Computed values

interstitial H at the (211) twin boundary in θ-CuAl2, 0.74 nm² per solute atom; r2SCAN (remark: not checked against measurements); ground-state-site segregation energy from an interstitial site in bulk CuAl$_2$ (negative if energetically favourable) -0.12 eV
interstitial O at the metastable form of the coincidence interface of Al-terminated θ-CuAl2(001) with Ta-terminated WC-type TaN(0001), interfacial solute density of one atom per 1.08 nm², 3:15 surface cells in coincidence at 15°, TaN side strained by 0.1% and -3.7%; PBEsol (remark: not checked against measurements; an idealized interface, with no sites tried inside the TaN; the clean interface may be only metastable); ground-state-site segregation energy from an interstitial site in bulk CuAl$_2$ (negative if energetically favourable) -0.43 eV
interstitial C at the coincidence interface of Al-terminated θ-CuAl2(001) with two sheets of graphene, most stable interstitial site, one solute atom per 1.08 nm², matched at 3:20 surface cells, rotated by 15°, graphene strained by 3.5% and -0.4%; r2SCAN+rVV10 (remark: not checked against measurements; an idealized interface, with no sites tried inside the graphene); interstitial segregation energy with respect to bulk CuAl$_2$ (negative if segregation is exothermic) 0.07 eV